First-principles data

IrRb2BrCl5 (space group No. 107) was studied in r²SCAN+rVV10, where its magnitude of ms(Ir) with SOC equals 0.16 μB and its net spin moment μS from a spin-orbit calculation equals 0.32 μB per formula unit.
IrK2H2F8 (space group No. 14) was studied in r2SCAN meta-GGA, where its magnitude of ms(Ir) with SOC equals 0.24 μB and its net spin moment μS from a spin-orbit calculation equals 0.15 μB per formula unit.
IrNaF5 (space group No. 15) was studied in r2SCAN meta-GGA, where its magnitude of ms(Ir) with SOC equals 0.35 μB and its net spin moment μS from a spin-orbit calculation equals 0.22 μB per formula unit.
CaIrO3 (space group R-3c) was studied in r2SCAN meta-GGA, where its magnitude of ms(Ir) with SOC equals 0.25 μB.